DFT results

DFT-PBEsol run on copper dialuminide in I4/mcm, No. 140, anti-site disordering, S_LRO = 0.51, versus 1 for the ordered crystal and 0 for random site occupancy (remark: the lattice partly rebuilt itself on relaxing; a cell changed shape, which a film might not allow) finished: typical distance from Cu to the nearest Cu = 2.48 Å, typical distance from Cu to the nearest Al = 2.46 Å, typical distance from Al to the nearest Al = 2.68 Å
DFT-PBEsol run on iridium in Fm-3m, No. 225, random substitution of iridium by copper, 2.9 for every 100 atomic sites of the perfect crystal finished: typical distance from Cu to the nearest Cu = 4.47 Å, typical distance from Cu to the nearest Ir = 2.69 Å, typical distance from Ir to the nearest Ir = 2.70 Å